Simulation summary

* Ba2TiZrO6 in Fm-3m, Bi substituting for Zr, 1 in 4: PBEsol (remark: doubtful) total magnetization of the cell 0.406 μ_B, largest atomic spin magnetic moment 0.087 μ_B
* CoNiAl2(110) surface in No. 123, film thickness 8.0 Å: PBEsol density of states N(E) averaged over approximately E_F ± 0.2 eV 0.608 states/eV per atom